DFT results

Au-Cu-Fe-Bi compound AuCuFe2Bi2 (space group P-4m2), (001) facet, 7.6 Å thick film by SevenNet-l3i5 (machine-learned potential) → surface formation energy 0.51 J/m2
Cu4Al3 (space group C2/m), (100) surface, 12.7 Å film by PW91 (remark: doubtful: it includes the strain energy of another functional's geometry) → surface formation energy 1.49 J/m2
(100)-oriented ordered Cd0.5Zn0.5Te surface (space group Pmn21), 4.5 Å thick film by BLYP+D3(BJ) (remark: doubtful: it includes the strain energy of another functional's geometry) → surface formation energy 0.50 J/m2
(100)-oriented ordered In0.8Ga0.2P0.2As0.8 surface (space group I-4m2), 8.4 Å thick film by DFT-LDA (remark: doubtful: it includes the strain energy of another functional's geometry) → surface formation energy 0.67 J/m2
Co2HfSi2 (space group I4/mmm), (100) surface, 5.5 Å film by PW91 (remark: doubtful: it includes the strain energy of another functional's geometry) → surface formation energy 2.64 J/m2
titanium monosilicide (TiSi) (space group Cmmm), (010) facet, 12.5 Å thick film by r2SCAN meta-GGA (remark: doubtful: it includes the strain energy of another functional's geometry) → surface formation energy 1.17 J/m2
Na2Bi2S3Te (space group Cm), (010) surface, 4.2 Å film by DFT-LDA (remark: doubtful: it includes the strain energy of another functional's geometry) → surface formation energy 0.37 J/m2
(110)-oriented ordered Mg0.5Zn0.5O surface (space group P4/mmm), 6.4 Å thick film by rigid-ion Morse (force field) → surface formation energy 1.05 J/m2
HfPtSi2 (space group Pmc21), (010) surface, 20.4 Å film by DFT (PBE) → surface formation energy 2.41 J/m2
(11-20)-oriented InGa2P2Sb surface (space group P3m1), 8.1 Å thick film by PET-OMAD-S (machine-learned potential) → surface formation energy 0.45 J/m2
Pb3SeTe2 (space group Immm), (001) surface, 20.1 Å film by PET-OMAD-S (machine-learned potential) → surface formation energy 0.36 J/m2
(11-20)-oriented HfZrCN surface (space group R3m), 6.5 Å thick film by DFT (PBEsol) → surface formation energy 3.36 J/m2
tungsten (W) (space group Im-3m), (111) facet, 7.3 Å thick film by WC (remark: doubtful: it includes the strain energy of another functional's geometry) → surface formation energy 3.96 J/m2 [expt.: W (Im-3m): mean surface energy = 2.8 J/m² (solid-vapor surface)]
stannic oxide (SnO2) (space group P3221), (0001) facet, 8.3 Å thick film by SevenNet-0 (machine-learned potential) → surface formation energy 0.43 J/m2
(110)-oriented MoGeSi surface (space group I4mm), 9.2 Å thick film by vdW-DF-C09 (remark: doubtful: it includes the strain energy of another functional's geometry) → surface formation energy 2.38 J/m2
Ca-Ag compound CaAg (space group Cmcm), (100) facet, 8.2 Å thick film by WC (remark: doubtful: it includes the strain energy of another functional's geometry) → surface formation energy 0.74 J/m2
(110)-oriented chalcopyrite CuTlSe2 surface, 4.1 Å thick film by WC → surface formation energy 0.33 J/m2
BAlNP (space group R3m), (11-20) surface, 6.3 Å film by WC (remark: doubtful: it includes the strain energy of another functional's geometry) → surface formation energy 1.62 J/m2
La-Th-Zn compound LaTh3Zn2 (space group Fmm2), (110) facet, 7.3 Å thick film by r2SCAN meta-GGA → surface formation energy 1.14 J/m2
(11-20)-oriented ordered SnS0.5Te0.5 surface (space group R-3m), 8.5 Å thick film by WC (remark: doubtful: it includes the strain energy of another functional's geometry) → surface formation energy 0.28 J/m2
Zr2RuFeSe2 (zirconium ruthenium iron selenide) (space group R3m), (11-20) facet, 6.3 Å thick film by DFT (PBE) (remark: doubtful) → surface formation energy 1.23 J/m2
RuNiSi4 (ruthenium nickel silicide) (space group P4/mmm), (101) facet, 6.4 Å thick film by PW91 (remark: doubtful: it includes the strain energy of another functional's geometry) → surface formation energy 1.14 J/m2
Pb2SnSe3 (space group P-3m1), (11-20) surface, 4.3 Å film by RPBE (remark: doubtful: it includes the strain energy of another functional's geometry) → surface formation energy 0.04 J/m2
ZnGeN2 (space group R3m), (11-20) surface, 9.6 Å film by PET-OMat-S+D3(BJ) (machine-learned potential) → surface formation energy 1.50 J/m2
Sr-Pd-Pb compound Sr4PdPb (space group Pmn21), (100) facet, 10.7 Å thick film by DFT (PBE) → surface formation energy 0.42 J/m2
coloradoite (mercuric telluride), (110) facet, 13.8 Å thick film by PET-MAD-S 1.6 (machine-learned potential) → surface formation energy 0.19 J/m2
GeSnO4 (space group Cmmm), (010) surface, 6.6 Å film by CHGNet 0.3.0+D3(BJ) (machine-learned potential) → surface formation energy 1.06 J/m2
Ta2NbC3 (space group P-3m1), (10-10) surface, 8.2 Å film by DFT (PBEsol) → surface formation energy 3.62 J/m2
InGaAlSb3 (space group Imm2), (010) surface, 4.4 Å film by PBE+D3(BJ) (remark: doubtful: it includes the strain energy of another functional's geometry) → surface formation energy 0.55 J/m2
(110)-oriented zinc blende boron nitride surface, 9.0 Å thick film by DFT (PBEsol) (remark: doubtful: it includes the strain energy of another functional's geometry) → surface formation energy 3.13 J/m2
YScInN3 (yttrium scandium indium nitride) (space group I4mm), (110) facet, 7.1 Å thick film by SevenNet-0 (machine-learned potential) → surface formation energy 0.83 J/m2
Mn-Sn compound Mn3Sn (space group P63/mmc), (0001) facet, 4.3 Å thick film by DFT (PBE) → surface formation energy 1.39 J/m2